Computed values

[GGA-PBEsol] SnGePb3Si3 (space group Cm) (remark: doubtful: the cell and its end members may not have kept one structure): E_mix (ref. SnGeSi6 and SnGePb6, both P-42m) = 154.0 meV/atom